Compound  System  Method  Remark  Result
Mo(110)-(2×1) with 0.5 ML of O in threefold hollow sites  C atom (bonded to 3 H and C; C-C 1.53 Å) of intact adsorbed GaEt3, coverage 0.89 per nm²  r²SCAN ΔSCF on r²SCAN+rVV10 geometries  its lab check passed, but had no case like this; at best metastable, as a reacted form is lower  core-level C 1s binding energy (from the Fermi level, calibrated to one measured line) 283.98 eV
(101) face of alpha-cristobalite SiO2 carrying 4.9 hydroxyls per square nanometre as single silanols  C atom (in C6H18HfN3; bonded to 2 H, N and C; one of 2 alike) of the adsorbed product of the step O-Hf(NEtMe)3* + NH3 → O-Hf(NH2)(NEtMe)2* + HNEtMe (earlier: Hf(NEtMe)4 binds at O-H and loses NEtMe as HNEtMe), coverage 0.61 per nm²  HSE06 ΔSCF on r²SCAN+rVV10 geometries  its lab check passed, but had no case like this; the product may have lower forms  core-level C 1s binding energy (from the vacuum level of the adsorbate-free surface, calibrated to one measured line) 290.69 eV
bare cubic TaN(100), distorted  C atom (bonded to 3 H and C; one of 2 alike) of intact adsorbed acetylacetone (enol), coverage 0.65 per nm²  r²SCAN ΔSCF on r²SCAN+rVV10 geometries  its lab check passed, but had no case like this; the thin slab distorts; the surface is metastable, as it has a lower form; the slab is probably too thin, so it may be 0.4 eV off; at best metastable, as a reacted form is lower  core-level C 1s binding energy (from the Fermi level, calibrated to one measured line) 285.35 eV
bare α-Al2O3(0001)  C atom (bonded to H, 2 C and Ru; one of 8 alike) of intact adsorbed Ru(EtCp)2, coverage 0.73 per nm²  HSE06 ΔSCF on r²SCAN+rVV10 geometries  its lab check passed, but had no case like this  core-level C 1s binding energy (from the vacuum level of the adsorbate-free surface, calibrated to one measured line) 290.23 eV
clean RuAl(110)  C atom (bonded to 2 H and 2 C; C-C 1.50 to 1.52 Å) of intact adsorbed Ru(EtCp)2, coverage 1.00 per nm²  RPBE ΔSCF on r²SCAN+rVV10 geometries  its lab check passed, but had no case like this; partly dissociated, with a bond stretched by over 18%; at best metastable, as a reacted form is lower  core-level C 1s binding energy (from the Fermi level, calibrated to one measured line) 285.12 eV
(111) facet of MgO, hydroxylated to 13.1 bridging OH per nm²  C atom (in C3H9Si; bonded to 3 H and Si; one of 3 alike) of the adsorbed product of the step O-H* + SiMe3(NMe2) → O-SiMe3* + HNMe2, coverage 1.09 per nm²  PBEsol ΔSCF on r²SCAN+rVV10 geometries  its lab check passed, but had no case like this; the product may have lower forms  core-level C 1s binding energy (from the vacuum level of the adsorbate-free surface, calibrated to one measured line) 287.97 eV
Rh(111) (clean surface)  C atom (in C4H4S; bonded to H and C, and to 2 Rh of the surface) of reacted thiophene (rearranged), coverage 1.01 per nm²  RPBE ΔSCF on r²SCAN+rVV10 geometries  its lab check passed, but had no case like this; other products may be lower  core-level C 1s binding energy (from the Fermi level, calibrated to one measured line) 283.58 eV
bare Ru(0001)  C atom (bonded to H, 2 C and Mg; one of 2 alike) of intact adsorbed MgCp2, coverage 0.99 per nm²  PBEsol ΔSCF on r²SCAN+rVV10 geometries  its lab check passed, but had no case like this; partly dissociated, with a bond stretched by over 18%  core-level C 1s binding energy (from the Fermi level, calibrated to one measured line) 284.47 eV
gaseous bis(tert-butylimido)bis(dimethylamido)molybdenum (Mo(NtBu)2(NMe2)2)  C atom (bonded to 3 H and N; one of 4 alike), isolated molecule  r²SCAN ΔSCF on r²SCAN+rVV10 geometries  its lab check passed, but lacked some of these elements  core-level C 1s binding energy (from the vacuum level, calibrated to one measured line) 290.76 eV; core-level C 1s binding-energy shift (relative to C bonded to 4 H in gaseous CH4) -0.08 eV; initial-state part of the C 1s shift (relative to C bonded to 4 H in gaseous CH4) 0.95 eV; final-state (screening) part of the C 1s shift (relative to C bonded to 4 H in gaseous CH4) -1.03 eV
p(2×2) asymmetric-dimer reconstruction of clean Si(100)  C atom (bonded to H and 2 C; one of 2 alike) of intact adsorbed Pt(MeCp)Me3, coverage 0.85 per nm²  r²SCAN ΔSCF on r²SCAN+rVV10 geometries  its lab check passed, but had no case like this; partly dissociated, with a bond stretched by over 18%; at best metastable, as a reacted form is lower; less sure, as electrons probably drifted into a level that the hole pulls down  core-level C 1s binding energy (from the vacuum level of the adsorbate-free surface, calibrated to one measured line) 288.96 eV
β-Si3N4(0001) surface with 6.0 NH2 and 6.0 NH groups per nm²  C atom (in C2H4O; bonded to H, O and C, and to N of the surface) of reacted MeCHO (turned into C2H6NO (with NH2 from the slab, on Si)), coverage 0.67 per nm²  HSE06 ΔSCF on r²SCAN+rVV10 geometries  its lab check passed, but had no case like this; other products may be lower  core-level C 1s binding energy (from the vacuum level of the adsorbate-free surface, calibrated to one measured line) 291.18 eV
gaseous isobutene  C atom (bonded to 2 H and C), isolated molecule  PBEsol ΔSCF on r²SCAN+rVV10 geometries  -  core-level C 1s binding energy (from the vacuum level, calibrated to one measured line) 289.85 eV; core-level C 1s binding-energy shift (relative to C bonded to 4 H in gaseous CH4) -0.99 eV
W(110) (clean surface)  C atom (bonded to O and 2 C, and to W of the surface) of intact adsorbed acetylacetone (enol), coverage 0.88 per nm²  PBEsol ΔSCF on r²SCAN+rVV10 geometries  its lab check passed, but had no case like this  core-level C 1s binding energy (from the Fermi level, calibrated to one measured line) 286.12 eV
uncovered (111) face of CoSi2 with a terminal silicon–cobalt–silicon trilayer  C atom (in C5O5W; bonded to O and W; one of 5 alike) of reacted W(CO)6 (split into C5O5W (on Co and Si) and CO (on Co)), coverage 0.91 per nm²  PBEsol ΔSCF on r²SCAN+rVV10 geometries  its lab check passed, but had no case like this; other products may be lower  core-level C 1s binding energy (from the Fermi level, calibrated to one measured line) 286.06 eV
hydroxylated wurtzite ZnO(0001) with a bridging OH density of 5.6 × 10¹⁴ cm⁻²  C atom (in C4H10Ga; bonded to 3 H and C; one of 2 alike) of the adsorbed product of the step O-H* + GaEt3 → O-GaEt2* + C2H6, coverage 0.92 per nm²  r²SCAN ΔSCF on r²SCAN+rVV10 geometries  its lab check passed, but had no case like this; the slab has an unscreened polarization field; the slab's own field lowers the top's lines by roughly 0.2 eV against the substrate's; the product may have lower forms  core-level C 1s binding energy (from the vacuum level of the adsorbate-free surface, calibrated to one measured line) 288.05 eV
bare Ir(111)  C atom (in C4MoO4; bonded to O and Mo, and to Ir of the surface) of reacted Mo(CO)6 (split into C4MoO4 (on Ir) and 2 × CO (on Ir)), coverage 0.98 per nm²  PBEsol ΔSCF on r²SCAN+rVV10 geometries  its lab check passed, but had no case like this; other products may be lower  core-level C 1s binding energy (from the Fermi level, calibrated to one measured line) 285.50 eV